Within GGA-PBEsol, GaBP2 (space group P-4m2) is found to have a θ_D from the mean sound velocity of 618.8 K.